Formula & Symmetry & Method & Result \\
\hline
ordered Mg₀.₅Hg₀.₂₅Cd₀.₂₅S & I4̄2m, #121 & r2SCAN & first-order pressure coefficient of the electronic gap 50.6 meV/GPa; calculated slope of E_g versus the natural logarithm of volume -3.01 eV; calculated hydrostatic deformation potential of the lowest direct gap (dE/d ln V) -3.01 eV; bulk modulus −V(∂P/∂V) 59.4 GPa \\
Bi₂TiO₅ & Cmcm, #63 & r2SCAN & first-order pressure coefficient of the electronic gap -106 meV/GPa; calculated slope of E_g versus the natural logarithm of volume 7.36 eV; calculated hydrostatic deformation potential of the lowest direct gap (dE/d ln V) 6.61 eV; bulk modulus −V(∂P/∂V) 69.2 GPa \\
YBiSn₂O₇ & Imma, #74 & r2SCAN & first-order pressure coefficient of the electronic gap 9.0 meV/GPa; calculated slope of E_g versus the natural logarithm of volume -1.62 eV; calculated hydrostatic deformation potential of the lowest direct gap (dE/d ln V) -1.62 eV; bulk modulus −V(∂P/∂V) 181 GPa \\
SrLaCuTeS₂ & Cmcm, #63 & r²SCAN+rVV10 & first-order pressure coefficient of the electronic gap 21.9 meV/GPa; calculated slope of E_g versus the natural logarithm of volume -0.88 eV; calculated hydrostatic deformation potential of the lowest direct gap (dE/d ln V) -0.88 eV; bulk modulus −V(∂P/∂V) 40.0 GPa \\
Y₂AgF₇ & R3̄m, #166 & r2SCAN & first-order pressure coefficient of the electronic gap -9.0 meV/GPa; calculated slope of E_g versus the natural logarithm of volume 0.70 eV; calculated hydrostatic deformation potential of the lowest direct gap (dE/d ln V) 0.69 eV; bulk modulus −V(∂P/∂V) 77.8 GPa \\
Bi4SiTe7 & P-3m1 & r²SCAN+rVV10 & first-order pressure coefficient of the electronic gap -140 meV/GPa; calculated slope of E_g versus the natural logarithm of volume 4.14 eV; calculated hydrostatic deformation potential of the lowest direct gap (dE/d ln V) 4.19 eV; bulk modulus −V(∂P/∂V) 29.5 GPa \\
PdAuF₅ & P1̄, #2 & r2SCAN & first-order pressure coefficient of the electronic gap -9.1 meV/GPa; calculated slope of E_g versus the natural logarithm of volume 0.28 eV; calculated hydrostatic deformation potential of the lowest direct gap (dE/d ln V) 0.42 eV; relative change in magnetic moment per unit volumetric strain, (dM/M)/(dV/V) 0.06; bulk modulus −V(∂P/∂V) 31.3 GPa \\
Sr₂InO₃F & P4/nmm, #129 & r2SCAN & first-order pressure coefficient of the electronic gap 38.4 meV/GPa; calculated slope of E_g versus the natural logarithm of volume -3.91 eV; calculated hydrostatic deformation potential of the lowest direct gap (dE/d ln V) -6.49 eV; bulk modulus −V(∂P/∂V) 102 GPa \\
Na₂In₂GeSe₆ & Cc, #9 & r²SCAN+rVV10 & first-order pressure coefficient of the electronic gap -69.7 meV/GPa; calculated slope of E_g versus the natural logarithm of volume 1.48 eV; calculated hydrostatic deformation potential of the lowest direct gap (dE/d ln V) 1.39 eV; bulk modulus −V(∂P/∂V) 21.2 GPa \\
Hf₂Pd₂InBi & I4̄2d, #122 & r2SCAN & first-order pressure coefficient of the electronic gap 5.5 meV/GPa; calculated slope of E_g versus the natural logarithm of volume -0.67 eV; calculated hydrostatic deformation potential of the lowest direct gap (dE/d ln V) -0.67 eV; bulk modulus −V(∂P/∂V) 123 GPa \\
MgZnO2 & Pna21 & r2SCAN & first-order pressure coefficient of the electronic gap 25.6 meV/GPa; calculated slope of E_g versus the natural logarithm of volume -3.49 eV; calculated hydrostatic deformation potential of the lowest direct gap (dE/d ln V) -3.49 eV; bulk modulus −V(∂P/∂V) 136 GPa \\
BiMoF₆ & R3̄, #148 & r²SCAN+U & first-order pressure coefficient of the electronic gap -47.3 meV/GPa; calculated slope of E_g versus the natural logarithm of volume 0.60 eV; calculated hydrostatic deformation potential of the lowest direct gap (dE/d ln V) -0.04 eV; relative change in magnetic moment per unit volumetric strain, (dM/M)/(dV/V) 0.00; bulk modulus −V(∂P/∂V) 12.6 GPa \\
Cs₂MnF₅ & P4/mmm, #123 & r²SCAN+U & first-order pressure coefficient of the electronic gap 15.4 meV/GPa; calculated slope of E_g versus the natural logarithm of volume -0.33 eV; calculated hydrostatic deformation potential of the lowest direct gap (dE/d ln V) -0.37 eV; relative change in magnetic moment per unit volumetric strain, (dM/M)/(dV/V) 0.02; bulk modulus −V(∂P/∂V) 21.6 GPa \\
potassium zinc phosphate (KZnPO₄) & Pna2₁, #33 & r2SCAN & first-order pressure coefficient of the electronic gap 76.8 meV/GPa; calculated slope of E_g versus the natural logarithm of volume -3.01 eV; calculated hydrostatic deformation potential of the lowest direct gap (dE/d ln V) -3.12 eV; bulk modulus −V(∂P/∂V) 39.2 GPa \\
VH₂P₃O₁₀ & P2₁/c, #14 & r²SCAN+U & first-order pressure coefficient of the electronic gap -11.6 meV/GPa; calculated slope of E_g versus the natural logarithm of volume 0.35 eV; calculated hydrostatic deformation potential of the lowest direct gap (dE/d ln V) 0.38 eV; relative change in magnetic moment per unit volumetric strain, (dM/M)/(dV/V) -0.24; bulk modulus −V(∂P/∂V) 29.9 GPa \\
Ba₃InCl₃F₆ & P6₃/m, #176 & r2SCAN & first-order pressure coefficient of the electronic gap 17.1 meV/GPa; calculated slope of E_g versus the natural logarithm of volume -0.82 eV; calculated hydrostatic deformation potential of the lowest direct gap (dE/d ln V) -0.82 eV; bulk modulus −V(∂P/∂V) 47.8 GPa \\
LiSrNiF₆ & P3̄1c, #163 & r²SCAN+U & first-order pressure coefficient of the electronic gap -9.6 meV/GPa; calculated slope of E_g versus the natural logarithm of volume 0.60 eV; calculated hydrostatic deformation potential of the lowest direct gap (dE/d ln V) 0.64 eV; relative change in magnetic moment per unit volumetric strain, (dM/M)/(dV/V) 0.01; bulk modulus −V(∂P/∂V) 62.5 GPa \\
La2O2(O2) & C2/m & r2SCAN & first-order pressure coefficient of the electronic gap 19.7 meV/GPa; calculated slope of E_g versus the natural logarithm of volume -2.51 eV; calculated hydrostatic deformation potential of the lowest direct gap (dE/d ln V) -2.60 eV; bulk modulus −V(∂P/∂V) 127 GPa \\
K5CoO2Te & P4/mmm & r²SCAN+rVV10 & first-order pressure coefficient of the electronic gap 42.4 meV/GPa; calculated slope of E_g versus the natural logarithm of volume -1.10 eV; calculated hydrostatic deformation potential of the lowest direct gap (dE/d ln V) -1.10 eV; relative change in magnetic moment per unit volumetric strain, (dM/M)/(dV/V) 0.14; bulk modulus −V(∂P/∂V) 25.9 GPa \\
yttrium oxyfluoride (YOF) & Pnma, #62 & r2SCAN & first-order pressure coefficient of the electronic gap 21.1 meV/GPa; calculated slope of E_g versus the natural logarithm of volume -3.17 eV; bulk modulus −V(∂P/∂V) 151 GPa \\
Cs3BP2 & C2/c & r²SCAN+rVV10 & first-order pressure coefficient of the electronic gap 32.6 meV/GPa; calculated slope of E_g versus the natural logarithm of volume -0.57 eV; calculated hydrostatic deformation potential of the lowest direct gap (dE/d ln V) -0.48 eV; bulk modulus −V(∂P/∂V) 17.6 GPa \\
C₁₀H₁₈Cu₃N₄O₁₆P₄ & P1̄, #2 & r²SCAN+rVV10 & first-order pressure coefficient of the electronic gap -47.2 meV/GPa; calculated slope of E_g versus the natural logarithm of volume 1.81 eV; calculated hydrostatic deformation potential of the lowest direct gap (dE/d ln V) 0.10 eV; relative change in magnetic moment per unit volumetric strain, (dM/M)/(dV/V) 0.02; bulk modulus −V(∂P/∂V) 38.3 GPa \\
Y₂CoCrO₆ & P2₁/c, #14 & r²SCAN+U & first-order pressure coefficient of the electronic gap 5.7 meV/GPa; calculated slope of E_g versus the natural logarithm of volume -1.16 eV; calculated hydrostatic deformation potential of the lowest direct gap (dE/d ln V) -0.89 eV; relative change in magnetic moment per unit volumetric strain, (dM/M)/(dV/V) 1.00; bulk modulus −V(∂P/∂V) 203 GPa \\
Tl₂Hg₃Te₄ & C2/c, #15 & r²SCAN+rVV10 & first-order pressure coefficient of the electronic gap -108 meV/GPa; calculated slope of E_g versus the natural logarithm of volume 2.50 eV; calculated hydrostatic deformation potential of the lowest direct gap (dE/d ln V) 2.50 eV; bulk modulus −V(∂P/∂V) 23.2 GPa \\
Sr₆Se₅S & C2/m, #12 & r²SCAN+rVV10 & first-order pressure coefficient of the electronic gap -44.0 meV/GPa; calculated slope of E_g versus the natural logarithm of volume 2.11 eV; calculated hydrostatic deformation potential of the lowest direct gap (dE/d ln V) 1.55 eV; bulk modulus −V(∂P/∂V) 47.9 GPa \\
Ca₂O(SO₄) & C2/m, #12 & r2SCAN & first-order pressure coefficient of the electronic gap -5.3 meV/GPa; calculated slope of E_g versus the natural logarithm of volume 0.26 eV; calculated hydrostatic deformation potential of the lowest direct gap (dE/d ln V) 0.14 eV; bulk modulus −V(∂P/∂V) 48.2 GPa \\
Ni(NH3)2Br2 & C2/m & r²SCAN+U+rVV10 & first-order pressure coefficient of the electronic gap -31.8 meV/GPa; calculated slope of E_g versus the natural logarithm of volume 0.70 eV; calculated hydrostatic deformation potential of the lowest direct gap (dE/d ln V) 0.58 eV; relative change in magnetic moment per unit volumetric strain, (dM/M)/(dV/V) 0.03; bulk modulus −V(∂P/∂V) 22.0 GPa \\
RbFeSe₂ & C2/c, #15 & r²SCAN+rVV10 & first-order pressure coefficient of the electronic gap -42.3 meV/GPa; calculated slope of E_g versus the natural logarithm of volume 0.81 eV; calculated hydrostatic deformation potential of the lowest direct gap (dE/d ln V) 0.75 eV; relative change in magnetic moment per unit volumetric strain, (dM/M)/(dV/V) 0.18; bulk modulus −V(∂P/∂V) 19.2 GPa \\
C₂₆H₂₄N₂O₆ & P1̄, #2 & r²SCAN+rVV10 & first-order pressure coefficient of the electronic gap -56.6 meV/GPa; calculated slope of E_g versus the natural logarithm of volume 0.76 eV; calculated hydrostatic deformation potential of the lowest direct gap (dE/d ln V) 0.58 eV; bulk modulus −V(∂P/∂V) 13.4 GPa \\
BiCrHfO₆ & P4₂nm, #102 & r²SCAN+U & first-order pressure coefficient of the electronic gap 10.8 meV/GPa; calculated slope of E_g versus the natural logarithm of volume -2.07 eV; calculated hydrostatic deformation potential of the lowest direct gap (dE/d ln V) -2.00 eV; relative change in magnetic moment per unit volumetric strain, (dM/M)/(dV/V) 0.22; bulk modulus −V(∂P/∂V) 192 GPa \\
benitoite-type KCaP₃O₉ & - & r2SCAN & first-order pressure coefficient of the electronic gap 69.3 meV/GPa; calculated slope of E_g versus the natural logarithm of volume -3.33 eV; calculated hydrostatic deformation potential of the lowest direct gap (dE/d ln V) -3.93 eV; bulk modulus −V(∂P/∂V) 48.1 GPa \\
Ba2VOF6 & Cc & r²SCAN+U & first-order pressure coefficient of the electronic gap -21.4 meV/GPa; calculated slope of E_g versus the natural logarithm of volume 1.33 eV; calculated hydrostatic deformation potential of the lowest direct gap (dE/d ln V) 1.28 eV; relative change in magnetic moment per unit volumetric strain, (dM/M)/(dV/V) 0.15; bulk modulus −V(∂P/∂V) 62.4 GPa \\